1. m-hafnium oxide, Al on the Hf site neighboring Ti on the Hf site (AlHf–TiHf), net charge -1 e: r2SCAN meta-GGA (remark: such values missed their lab check, which had only other elements) initial-state ΔEB(Hf 4f), defective minus perfect crystal, for a single atom 3.2 Å from the defect centre (lower signed value of 2 site types there) -0.19 eV, initial-state Hf 4f core-level binding energy shift relative to the pristine crystal for an atom 3.2 Å from the defect center (higher value of 2 inequivalent site types at that distance) -0.08 eV, initial-state Hf 4f core-level binding energy shift relative to the pristine crystal for an atom 4.5 Å from the defect center -0.35 eV, initial-state Hf 4f core-level binding energy shift relative to the pristine crystal for an atom 5.2 Å from the defect center -0.36 eV
2. hafnon (hafnium silicate), Sc on the Hf site (ScHf), net charge -1 e: r2SCAN meta-GGA (remark: such values missed their lab check, which had only other elements; the frozen core may make Hf's shifts 10 to 20% too large) initial-state contribution to the Hf 4f XPS binding-energy shift from the pristine crystal, averaged over 4 atoms 3.6 Å from the defect centre -0.36 eV
3. HfZrO4 (space group Pc), Ta on Hf's site next to interstitial H, polar orthorhombic phase, Hf and Zr in alternate (001) planes, charge -2: r2SCAN meta-GGA (remark: such values missed their lab check, which had only other elements; the frozen core may make Hf's shifts 10 to 20% too large) initial-state Hf 4f core-level binding energy shift relative to the pristine crystal for an atom 2.6 Å from the defect center -0.29 eV, initial-state Hf 4f core-level binding energy shift relative to the pristine crystal for an atom 4.7 Å from the defect center -0.44 eV